Formula	Space group	Functional	Remark	Wavenumber of the lowest-lying optical phonon at the Brillouin zone centre (negative if imaginary) [cm⁻¹]
Co2 Fe6 Ni1 Pt3	Amm2, #38	EAM (force field)	-	43.51
Ga2 Ru3 Ti5	P3m1, #156	PET-OMat-S (machine-learned potential)	-	24.93
Cr3 Sn1	Pm-3n, #223	SevenNet-0 (machine-learned potential)	-	93.88
Au1 Cu7	Fm-3m, #225	EAM (force field)	-	60.54
BaGe7P12	R-3	GGA-PBEsol	-	49.19
Ti8Ru3Cu5	P4mm	SevenNet-0 (machine-learned potential)	-	-33.89
C1 Se2	P4_2/mnm, #136	MACE-MPA-0+D3(BJ) (machine-learned potential)	-	34.62
Au2 Mg1 Y1	Amm2, #38	WC	doubtful: it relaxed to a cell whose proportions differ from the given one's by over 8%	67.48